First-principles data

| crystal | symmetry | method | result |
|---|---|---|---|
| monazite-type AsNdO4 | - | r²SCAN | electron density of states mass 0.48 m_e; effective density of conduction states at 300 K 8.4e+18 per cm³; distance to the next conduction band 0.71 eV; hole mass 6.2 m_e; hole density of states mass 6.8 m_e; effective density of valence states at 300 K 4.5e+20 per cm³ |
| Br6InTiTl2 | P-1 | r2SCAN+U+rVV10 | electron density of states mass 1.3 m_e; effective density of conduction states at 300 K 3.9e+19 per cm³; distance to the next conduction band of its spin 0.05 eV; distance to the conduction bottom of the other spin 0.69 eV; hole mass 3.0 m_e; hole density of states mass 2.4 m_e |
| Ag2CeO6Te | R-3 | r²SCAN | electron density of states mass 28 m_e; effective density of conduction states at 300 K 3.7e+21 per cm³; distance to the next conduction band 0.07 eV; hole mass 3.5 m_e; hole density of states mass 9.5 m_e; effective density of valence states at 300 K 7.3e+20 per cm³ |
| ErRbSnTe3 | P21/m | r2SCAN+rVV10 | electron density of states mass 1.0 m_e; effective density of conduction states at 300 K 2.7e+19 per cm³; distance to the next conduction band 0.38 eV; hole mass 1.1 m_e; hole density of states mass 2.4 m_e; effective density of valence states at 300 K 9.2e+19 per cm³ |
| LaO6RhSr3 | R-3c | r²SCAN | electron density of states mass 12 m_e; effective density of conduction states at 300 K 1e+21 per cm³; distance to the next conduction band 0.00 eV; hole mass 3.6 m_e; hole density of states mass 7.0 m_e; effective density of valence states at 300 K 4.6e+20 per cm³ |
| Cl8CuMg3 | C2/m | r2SCAN+rVV10 | electron density of states mass 19 m_e; effective density of conduction states at 300 K 2.1e+21 per cm³; distance to the next conduction band of its spin 4.27 eV; hole mass 4.9 m_e; hole mass within layers 4.3 m_e; hole density of states mass 3.9 m_e |
| Br3InK | P-3 | r2SCAN+rVV10 | electron density of states mass 0.92 m_e; effective density of conduction states at 300 K 2.2e+19 per cm³; distance to the next conduction band 0.60 eV; hole mass 3.0 m_e; hole density of states mass 3.2 m_e; effective density of valence states at 300 K 1.4e+20 per cm³ |
| La2PuRb3Te6 | C2/m | r2SCAN+rVV10 | electron density of states mass 13 m_e; effective density of conduction states at 300 K 1.1e+21 per cm³; distance to the next conduction band of its spin 0.00 eV; distance to the conduction bottom of the other spin 0.75 eV; hole mass 4.0 m_e; hole density of states mass 1.8 m_e |
| anatase-type O2Sn | - | r²SCAN | electron density of states mass 0.25 m_e; effective density of conduction states at 300 K 3.1e+18 per cm³; distance to the next conduction band 3.93 eV; hole mass 4.0 m_e; hole density of states mass 12 m_e; effective density of valence states at 300 K 1e+21 per cm³ |
| NNb2O5Y | P1 | r²SCAN | electron density of states mass 13 m_e; effective density of conduction states at 300 K 1.2e+21 per cm³; distance to the next conduction band 0.01 eV; hole mass 6.5 m_e; hole density of states mass 4.9 m_e; effective density of valence states at 300 K 2.7e+20 per cm³ |
| CaCl6DyK | P-31c | r2SCAN+rVV10 | electron density of states mass 6.4 m_e; effective density of conduction states at 300 K 4.1e+20 per cm³; distance to the next conduction band 0.00 eV; hole mass 4.9 m_e; hole density of states mass 11 m_e; effective density of valence states at 300 K 9e+20 per cm³ |
| Br5Rb3Tl2 | C2/m | r2SCAN+rVV10 | electron density of states mass 2.2 m_e; effective density of conduction states at 300 K 8.2e+19 per cm³; distance to the next conduction band 0.53 eV; hole mass 4.1 m_e; hole density of states mass 5.8 m_e; effective density of valence states at 300 K 3.5e+20 per cm³ |
| F6Tl2V | Immm | r2SCAN+U | electron density of states mass 4.7 m_e; effective density of conduction states at 300 K 2.5e+20 per cm³; distance to the next conduction band of its spin 0.01 eV; distance to the conduction bottom of the other spin 0.72 eV; hole mass 8.5 m_e; hole density of states mass 12 m_e |
| stannite Cu2SiTe4Zn | I-42m | r2SCAN+rVV10 | electron density of states mass 0.36 m_e; effective density of conduction states at 300 K 5.4e+18 per cm³; distance to the next conduction band 1.06 eV; hole mass 0.42 m_e; hole density of states mass 0.95 m_e; effective density of valence states at 300 K 2.3e+19 per cm³ |
| HgK2Na2P2 | R-3m | r2SCAN+rVV10 | electron density of states mass 1.6 m_e; effective density of conduction states at 300 K 4.9e+19 per cm³; distance to the next conduction band 1.40 eV; hole mass 3.4 m_e; hole density of states mass 6.6 m_e; effective density of valence states at 300 K 4.2e+20 per cm³ |
| CsO3U | Pm-3m | r2SCAN+U | electron density of states mass 3.8 m_e; effective density of conduction states at 300 K 1.9e+20 per cm³; distance to the next conduction band of its spin 0.00 eV; hole density of states mass 50 m_e; effective density of valence states at 300 K 8.9e+21 per cm³; distance to the next valence band of its spin 0.57 eV |